DFT results

compound & method & r$_{min}$(Nb–F), centre to ligand [Å] & d$_{max}$(Nb-F), center to ligand [Å] & central-atom-to-ligand Nb-C distance [Å] & IAO partial charge of the central Nb atom [e] & Bader charge of the central Nb atom [e] \\
\hline
gaseous NbF5(C2H4) & PBE0-D3(BJ) & 1.826 & 1.858 & 2.906 & 2.17 & 3.10 \\